Computed values

According to DFT-r2SCAN, triclinic IrSi₃P₂ (space group P1, No. 1) has a mean Bader basin volume (Ir) of 21.7 Å³, a mean Bader basin volume (Si) of 11.5 Å³ and a mean Bader basin volume (P) of 22.0 Å³.